DFT results

crystal	system	functional	electron affinity [eV]
H1 Si4	two-dimensional (2D) nanosheet	PBEsol	3.87
rubidium fluoride (RbF)	(001) surface slab, around 11 Å in thickness	PBE+D3	0.76